Within WC, delafossite CuAlO2 [R-3m] (-1.6% biaxial strain in the (0001) plane) is found to have a strain energy Es of 5.827 meV/atom and a mean in-plane stress σ∥ (positive = tensile) of -6.127 GPa. AsCd2Cl [P-6m2] was studied in PET-OMat-S (machine-learned potential), where its cell volume per atom equals 25.1 Å³ per atom. AlAuIN [R3m] was studied in r²SCAN+D3(BJ), where its cell volume per atom equals 20.5 Å³ per atom. Within PET-OMAD-S (machine-learned potential), Ba3GeSe4 [P4/mmm] (remark: without LO-TO splitting) is found to have a highest phonon wavenumber at q = 0 (without LO–TO splitting) of 195 cm⁻¹. Within PBE, AlB2N3 [Imm2] (+2.25% shear deformation between [010] and [001]) (remark: doubtful) is found to have a directionally averaged hole effective mass (harmonic mean) of 0.762 m₀. Within r²SCAN+D3(BJ), CaMg2Bi2 intermetallic [P-3m1] (under uniaxial strain of +3% in the [0001] direction, other dimensions fixed) is found to have a me* of 0.07 m₀. Within GW (G0W0@PBE), cristobalite-type BO4P is found to have a calculated band gap Eg of 10.31 eV. Within HSE06@PBE, GeN4SiSn [Pm] (under biaxial strain of +2% in the (001) plane, other dimensions fixed) is found to have a calculated minimum direct band gap of 2.536 eV. Ru7Pt3 intermetallic [Amm2] (-1.2% [001] uniaxial strain) was studied in PET-MAD-S 1.6 (machine-learned potential), where its strain energy Es equals 2.393 meV/atom and its uniaxial normal stress (compression negative) equals -4.444 GPa. Within PBE+D3(BJ), hafnium tin sulfide (HfSn3S8) [P2/m] is found to have a mean distance d_avg of the 3 nearest atoms from the S site of 2.574 angstrom. titanium tin platinum sulfide (TiSnPt2S8) [C2/m] (under biaxial strain of +3.6% in the (001) plane, other dimensions fixed) was studied in GFN1-xTB (tight binding) (remark: doubtful: it relaxed to a cell whose proportions differ from the given one's by over 8%), where its me* equals 1.14 m₀. Within PBE, a 2D form of calcium cadmium chloride (CaCdCl4) (in-plane uniaxial ε = +1.5%, ⊥ shortest lattice translation) is found to have an electron affinity of 4.01 eV.